crystal  system  theory  remark  result
amorphous SiO2 with 4.1 OH per nm², carrying the product of Ru(chd)(CO)3 → Ru(chd)(CO)2* + CO  reaction Ru(chd)(CO)2* + H2 → Ru(chd)(CO)2(H2) (which leaves the surface), lateral cell area 1.45 nm², under 10 Pa of gas  transition-state theory on r2SCAN+rVV10  not checked against measurements; a higher saddle may lie on the way; one patch of a glass that a learned potential made; the precursor's own reaction is doubtful; the slab has a lower form  Arrhenius activation energy of the reaction from the adsorbed state at 250 °C 0.19 eV; log10(A / s⁻¹) for the reaction from the adsorbed state at 250 °C 11.6; log10 of the forward rate constant from the adsorbed state (s⁻¹) at 250 °C 9.8; log10 of the reverse rate constant in s⁻¹ at 250 °C 9.9; log10 of the reaction probability per surface collision at 250 °C -3.0
amorphous Al$_2$O$_3$ with 7.2 OH/nm²  reaction O-H* + MoCl5 → O-MoCl4* + HCl at a full inhibitor layer of HCOOH (bound by HCOOH + OH* → CHO2* + H2O; 4.5 per nm²), less one molecule per cell,, lateral cell area 1.11 nm², under 10 Pa of gas  transition-state theory on r2SCAN+rVV10  not checked against measurements; one patch of a glass that a learned potential made; the slab has a lower form; with estimated vibrations  Arrhenius activation energy of the reaction from the adsorbed state at 400 °C 2.07 eV; log10(A / s⁻¹) for the reaction from the adsorbed state at 400 °C 13.2; log10 of the forward rate constant from the adsorbed state (s⁻¹) at 400 °C -2.3; log10 of the reverse rate constant in s⁻¹ at 400 °C 4.8; log10 of the reaction probability per surface collision at 400 °C -8.5
bare Ru(0001) slab  reaction AcOH → OAc* + H* (by O-H scission; AcOH = acetic acid), lateral cell area 1.01 nm², under 10 Pa of gas  transition-state theory on optB88-vdW//r2SCAN+rVV10  r2SCAN+rVV10 missed its lab check on sticking probabilities; with estimated vibrations  Arrhenius activation energy of the reaction from the adsorbed state at 250 °C 0.29 eV; log10 of the forward rate constant from the adsorbed state (s⁻¹) at 250 °C 10.1; log10 of the reverse rate constant in s⁻¹ at 250 °C 1.3; log10 of the reaction probability per surface collision at 250 °C 0.0
a-Si$_3$N$_4$ surface bearing 4.3 NH$_2$ groups and 4.3 NH groups per nm²  reaction N-H* + HfCp(OMe)3 → N-Hf(C5H5)(OMe)2* + MeOH (HfCp(OMe)3 = (cyclopentadienyl)trimethoxohafnium) at a full inhibitor layer of acetylacetone (enol) (bound by Hacac + NH2* → C5H7O2* + NH3; 3.4 per nm²), less one molecule per cell,, lateral cell area 1.16 nm², under 10 Pa of gas  transition-state theory on rev-vdW-DF2//r2SCAN+rVV10  not checked against measurements; its edge-sharing tetrahedra may be unusually reactive; one patch of a glass that a learned potential made; the slab has a lower form; with estimated vibrations  Arrhenius activation energy of the reaction from the adsorbed state at 250 °C 1.84 eV; log10 of the forward rate constant from the adsorbed state (s⁻¹) at 250 °C -4.6; log10 of the reverse rate constant in s⁻¹ at 250 °C 8.8; log10 of the reaction probability per surface collision at 250 °C -21.4
bare W(110) slab  reaction Mo(CO)6 → Mo(CO)5* + CO* at a full inhibitor layer of 1-hexyne (bound by BuCCH → C6H9* + ½ H2; 5.4 per nm²), lateral cell area 1.48 nm², under 10 Pa of gas  transition-state theory on rev-vdW-DF2//r2SCAN+rVV10  not checked against measurements; from a constrained structure, not a true saddle; with estimated vibrations  Arrhenius activation energy of the reaction from the adsorbed state at 250 °C 4.72 eV; log10 of the forward rate constant from the adsorbed state (s⁻¹) at 250 °C -35.5; log10 of the reaction probability per surface collision at 250 °C -49.8